First-principles data

orthorhombic Cd3STe2 [Imm2] (-2% equibiaxial strain in (001)) was studied in SOGGA, where its electron effective mass equals 0.07 electron masses.